Task: estimate the r²SCANh result for BaZn<sub>15</sub>S<sub>16</sub> (barium zinc sulfide) (P6<sub>3</sub>mc).
Answer: calculated E<sub>gap</sub> 3.24 eV